A neutral Ba vacancy defect (4-fold site) in Ba2Ag in #157 (cell size N_atoms = 27) was studied in DFT-LDA, where its density of states within about 0.4 eV of the Fermi level equals 1.020 states/eV per atom.
Within GGA-PBEsol, CuMnTe2 in #115 is found to have a density of states within about 0.4 eV of the Fermi level of 0.411 states/eV per atom, a spin polarisation near the Fermi level of 75.38 % and a largest spin moment on one atom of 3.909 μB.
Zr at the Hf position in HfCo4Al3 in #123 (substituted fraction x = 1/4) was studied in r²SCAN+rVV10, where its density of states within about 0.4 eV of the Fermi level equals 0.404 states/eV per atom, its spin polarisation near the Fermi level equals 44.82 %, its net spin moment of the cell equals 5.912 μB and its largest spin moment on one atom equals 0.560 μB.
Zr2TaSe2S3Te in #8 was studied in HSE06+D3(BJ), where its density of states within about 0.4 eV of the Fermi level equals 0.288 states/eV per atom and its energy of mixing from Zr2TaSe5Te and Zr2TaS5Te in the Cm structure equals -6.094 meV/atom.
Ru substituting for Si in Ni3Si in Pm-3m (1 in 8) was studied in GGA-PBEsol, where its density of states within about 0.4 eV of the Fermi level equals 0.834 states/eV per atom, its spin polarisation near the Fermi level equals -3.18 %, its net spin moment of the cell equals 2.354 μB and its largest spin moment on one atom equals 0.845 μB.
Within DFT-LDA, PdNiGe in P4/nmm is found to have a density of states within about 0.4 eV of the Fermi level of 0.230 states/eV per atom.
Ir2InGa in #123 was studied in vdW-DF3-opt1, where its density of states within about 0.4 eV of the Fermi level equals 0.337 states/eV per atom.
Hg at the Ga position in Mg3Ga in #59 (substituted fraction x = 1/8) was studied in rev-vdW-DF2, where its density of states within about 0.4 eV of the Fermi level equals 0.382 states/eV per atom.